1. trigonal Sr₃ScSn₂O₉ (P3̄m1): DFT (r2SCAN) enthalpy of formation -2.7 eV per atom
2. Mg3Pd2Cu (Cmmm): DFT (r2SCAN) Pd-site V_zz -1.83 ×10²¹ V/m², (V_xx − V_yy)/V_zz at the Pd site 0.32, abs(C_Q) for Pd 29.2 MHz, highest Pd NQR frequency 8.59 MHz, Cu-site V_zz 0.74 ×10²¹ V/m², (V_xx − V_yy)/V_zz at the Cu site 0.25
3. rhombohedral Cs₂MgPd₃F₁₂ (R3̄m): DFT (r2SCAN) maximum spin moment within an atomic sphere 0.96 Bohr magnetons
4. trigonal Lu₂CBr₂ (P3̄m1): r2SCAN+rVV10 in-plane (ab) electron effective mass 0.33 mₑ, m_e* along c 2.5 mₑ
5. orthorhombic CuGaZrSe₃ (Cmcm): r2SCAN+SOC valence-band spin-splitting energy 0.00 meV, k-linear spin-splitting coefficient of the valence band 0.00 eV Å, conduction-band spin splitting 0.00 meV, CB spin-splitting coefficient α 0.00 eV Å
6. orthorhombic Y₃Rh₄Si₄ (Immm): DFT (r2SCAN) mean Bader atomic volume of yttrium 14.9 Å3, mean Bader atomic volume of rhodium 21.8 Å3, mean Bader atomic volume of silicon 16.3 Å3
7. Yb(SeO3)F (P21/c): DFT (r2SCAN) electron DOS mass m_de 18 mₑ, effective density of states in the conduction band at 300 K 2e+21 cm^-3, energy offset of the next same-spin conduction band 0.00 eV, energy distance to the bottom of the conduction band of opposite spin 4.17 eV, hole effective mass 3.0 mₑ, hole density-of-states effective mass 2.8 mₑ
8. monoclinic K₂Ni(C₄O₂S₂)₂·2H₂O (P2₁/c): r2SCAN+rVV10 atomic volume 14 A^3/atom
9. monoclinic RhPt₂Cu₈ (C2/m): DFT (r2SCAN) intensity reflection coefficient at 450 nm 57 %, intensity reflection coefficient at 550 nm 63 %, intensity reflection coefficient at 633 nm 67 %, intensity reflection coefficient at 650 nm 67 %
10. cubic TaBe₂ (Fd3̄m): DFT (r2SCAN) stiffness coefficient c11 338 GPa, stiffness coefficient c12 92.0 GPa, stiffness coefficient c44 142 GPa
11. hexagonal Rb₆MgO₄ (P6₃mc): DFT (r2SCAN) electron DOS mass m_de 0.51 mₑ, effective density of states in the conduction band at 300 K 9e+18 cm^-3, energy of the next conduction band above the lowest one 1.24 eV, hole effective mass 3.8 mₑ, hole density-of-states effective mass 3.5 mₑ, effective DOS N_v (T = 300 K) 1.6e+20 cm^-3
12. monoclinic Na₂TlPuCl₈ (P2/m): r2SCAN+rVV10 atomic volume 27 A^3/atom
13. orthorhombic Sr₂Pt₅Si₃ (Ibam): DFT (r2SCAN) closest Pt–Si contact distance 2.40 Å, closest Sr–Pt contact distance 3.11 Å
14. orthorhombic Co₂(SeO₃)F₂ (Pnma): r2SCAN+U critical temperature for antiferromagnetic order 22 K, T_MF 35 K, Weiss temperature -45 K, total magnon bandwidth W_mag 6.9 meV, maximum spin-wave velocity 2.6 km/s, minimum spin-wave velocity 0.76 km/s
15. orthorhombic HfTa₅ (Cmmm): DFT (r2SCAN) stiffness coefficient c44 78.7 GPa, stiffness coefficient c55 67.6 GPa, stiffness coefficient c66 45.6 GPa
16. tetragonal BaRuIrAs₂ (I4̄m2): DFT (r2SCAN) enthalpy of formation -0.8 eV per atom